[HSE06] CaBiS2Br [C2/m], As substituting for S (4-fold site), 1 in 12: ΔE_sub = 2.25 eV
[GGA-PBEsol] triclinic Ag2AlAsS4 [P1], phosphorus on the arsenic site, 1 in 4 (remark: doubtful: the cells may differ in a second way, such as a distortion that only some of them made, so their differences needn't come from the stated change): ΔE_sub = 0.15 eV
[rSCAN] Ga4P3Sb [Amm2], Te substituting for Sb, 1 in 4 (remark: doubtful: it includes the strain energy of another functional's geometry): ΔE_sub = 0.39 eV
[optPBE-vdW] rhombohedral Hg3STe3Zn [R3m], indium on the zinc site, 1 in 4 (remark: doubtful: it includes the strain energy of another functional's geometry): ΔE_sub = 0.50 eV
[optPBE-vdW] Hf3Se10TiZr, antimony on the selenium site (site 2 of 10) in a sheet, 1 in 20 (remark: doubtful: it includes the strain energy of another functional's geometry): ΔE_sub = 2.32 eV
[r²SCAN] ilmenite-type zinc metatitanate, rhodium on the titanium site, 1 in 8 (remark: doubtful: two programs disagree under PBEsol): ΔE_sub = 8.06 eV
[r2SCAN+rVV10] ZnO [F-43m], Pt substituting for Zn, 1 in 16: ΔE_sub = 5.77 eV
[HSE06] tetragonal Nb2Rh3Ta [P4/mmm], vanadium on the tantalum site, 1 in 4: ΔE_sub = 0.25 eV
[r2SCAN+rVV10] Mg2C [Fm-3m], Sn substituting for Mg, 1 in 32: ΔE_sub = 3.46 eV
[TM] Rb3LuF6 [C2/m], Br substituting for F (3-fold site), 1 in 18 (remark: doubtful: it includes the strain energy of another functional's geometry): ΔE_sub = 2.25 eV
[MACE-MPA-0 (machine-learned potential)] 6H-silicon carbide, iron on the silicon site (site 3 of 3), 1 in 24: ΔE_sub = 2.83 eV
[PET-OMAD-S (machine-learned potential)] 2H-niobium diselenide [P6_3/mmc], bismuth on the selenium site, 1 in 36 (remark: doubtful: it includes the strain energy of another functional's geometry): ΔE_sub = 1.82 eV
[r2SCAN+rVV10] beta1-AlCu3 [Fm-3m], chromium on the copper site (next to 4 Al and 4 Cu), 1 in 24: ΔE_sub = 0.88 eV
[rMS-RPBEl] rhombohedral B2KO6Sb [R-3], molybdenum on the antimony site, 1 in 4 (remark: doubtful: it includes the strain energy of another functional's geometry): ΔE_sub = -0.90 eV
[r2SCAN+D3(BJ)-ATM] triclinic ClIRb [P-1], cesium on the rubidium site, 1 in 10: ΔE_sub = -0.08 eV
[r2SCAN+D3(BJ)] rhombohedral Mo2S3Se [R3m], phosphorus on the selenium site (site 1 of 2), 1 in 6: ΔE_sub = 1.33 eV
[r²SCAN] alpha-La2O9W2, titanium on the lanthanum site (site 1 of 2), 1 in 4: ΔE_sub = 4.49 eV
[GGA-PBEsol] cubic CeMgNi4 [F-43m], calcium on the magnesium site, 1 in 8: ΔE_sub = 0.59 eV
[r²SCAN] LaNbO4 [I41/a], Zn substituting for Nb, 1 in 10: ΔE_sub = 11.56 eV
[MACE-MPA-0 (machine-learned potential)] Sr4GeTeI2 [P2/m], P substituting for Ge, 1 in 4: ΔE_sub = -1.26 eV
[vdW-DF-cx] tetragonal GeSn [P-4m2], silicon on the tin site (site 1 of 2), 1 in 16 (remark: doubtful: it includes the strain energy of another functional's geometry): ΔE_sub = 0.21 eV
[rSCAN] SiO2 [P6322], Sb substituting for Si, 1 in 12 (remark: doubtful: it includes the strain energy of another functional's geometry): ΔE_sub = 6.89 eV
[optB88-vdW] Ba2Bi2O7 [Imma], Rb substituting for Ba (site 2 of 2), 1 in 8 (remark: doubtful: it includes the strain energy of another functional's geometry): ΔE_sub = 4.76 eV
[r2SCAN+D3(BJ)] As2SSe2 [C2/m], Te substituting for Se (3-fold site), 1 in 12: ΔE_sub = 0.35 eV